Simulation summary

With HSE, we obtain for Cl substituting for S (site 2 of 2) in orthorhombic ordered Cd0.5Zn0.5S0.75Se0.25 (Fmm2, No. 42) (1 out of 12) (remark: doubtful: it includes the strain energy of another functional's geometry) a substitution energy E_sub of 1.29 eV.
With rVV10, we obtain for Br substituting for Te in rhombohedral ZnSb2Te (R3m, No. 160) (1 out of 7) a substitution energy E_sub of -0.47 eV.
With LDA, we obtain for In substituting for Si in wurtzite-stannite MgCu2SiSe4 (1 out of 4) (remark: doubtful: it includes the strain energy of another functional's geometry) a substitution energy E_sub of 0.28 eV.
With GGA-PBEsol, we obtain for W substituting for vanadium in rhombohedral Hf2Nb2VC5 (R3m, No. 160) (1 out of 4) a substitution energy E_sub of 0.55 eV.
With GGA-PBEsol, we obtain for Nb substituting for Bi (site 1 of 2) in beta-bismuth tantalate (1 out of 4) a substitution energy E_sub of -0.94 eV.
With MACE-MPA-0 (machine-learned potential), we obtain for Co substituting for Ni (next to 2 In, 8 Ni and 2 Ta) in tetragonal TaNi6In (P4/mmm, No. 123) (1 out of 24) a substitution energy E_sub of 0.32 eV.
With GGA-PBEsol, we obtain for Ta substituting for Ag in chalcopyrite silver gallium telluride (1 out of 8) a substitution energy E_sub of 2.90 eV.
With GGA-PBEsol, we obtain for B substituting for N in ZrTa2N (P4/nmm) (1 in 8) a substitution energy E_sub of 2.59 eV.
With vdW-DF2, we obtain for As substituting for S (site 6 of 7) in monoclinic TiMo3S7Se (Pm, No. 6) (1 out of 28) (remark: doubtful: it includes the strain energy of another functional's geometry) a substitution energy E_sub of 2.24 eV.
Calculations on La substituting for Nb in delta′-niobium nitride (P63/mmc, No. 194) (1 out of 18) with r²SCAN yield a substitution energy E_sub of 2.27 eV.
Calculations on Au substituting for Co in orthorhombic HfCoSi (Pnma, No. 62) (1 out of 8) with GGA-PBEsol yield a substitution energy E_sub of 0.89 eV.
With r²SCAN, we obtain for Cd substituting for vanadium in cubic FeV2O4 (Fd-3m, No. 227) (1 out of 8) a substitution energy E_sub of 3.15 eV.
Calculations on Mo substituting for Nb in cubic Nb3Rh (Pm-3n, No. 223) (1 out of 24) with HSE yield a substitution energy E_sub of 0.61 eV.
With r²SCAN, we obtain for substitutional Rh (11-fold site) in omega-phase titanium (1 out of 36) a substitution energy E_sub of -1.16 eV.
Calculations on Se substituting for Sn in tetragonal Sn6SiO8 (I-4m2, No. 119) (1 out of 12) with SevenNet-l3i5+D3(BJ) (machine-learned potential) yield a substitution energy E_sub of 2.49 eV.
With GGA-PBEsol, we obtain for Mo substituting for Cr in tetragonal strontium chromate (SrCrO4) (I41/a, No. 88) (1 out of 4) a substitution energy E_sub of -0.91 eV.
With rev-vdW-DF2, we obtain for Sb substituting for Ta (site 3 of 4) in monoclinic Ta4MoSe10 (Cm, No. 8) (1 out of 12) (remark: doubtful: it includes the strain energy of another functional's geometry) a substitution energy E_sub of 3.80 eV.
Calculations on Sr substituting for La (12-fold site) in MgLaSn2 (I-42m) (1 in 8) with r2SCAN+SOC (remark: doubtful: it includes the strain energy of another functional's geometry) yield a substitution energy E_sub of 0.84 eV.
Calculations on Ir substituting for Ta in monoclinic Ta2PdS6 (C2/m, No. 12) (1 out of 6) with PET-OMat-S (machine-learned potential) (remark: doubtful: it includes the strain energy of another functional's geometry) yield a substitution energy E_sub of 3.65 eV.
With r²SCAN, we obtain for S substituting for O in tetragonal uranium oxytelluride (UOTe) (P4/nmm, No. 129) (1 out of 8) (remark: doubtful: it includes the strain energy of another functional's geometry) a substitution energy E_sub of 3.17 eV.
With MACE-MPA-0 (machine-learned potential), we obtain for Sc substituting for Hf (6-fold site) in monoclinic Hf3Co4Ge2Si2 (C2/m, No. 12) (1 out of 9) a substitution energy E_sub of -0.23 eV.
With r²SCAN, we obtain for Pd substituting for Ir in tetragonal TaIr2Cu (I4/mmm, No. 139) (1 out of 16) a substitution energy E_sub of 0.05 eV.
Calculations on Sc substituting for Mg in triclinic MgMo3S4 (P-1, No. 2) (1 out of 4) with LDA (remark: doubtful: it includes the strain energy of another functional's geometry) yield a substitution energy E_sub of -0.96 eV.
Calculations on In substituting for Ge (site 1 of 3) in orthorhombic Ca2Pt3AuGe4 (C222, No. 21) (1 out of 12) with r²SCAN yield a substitution energy E_sub of 0.04 eV.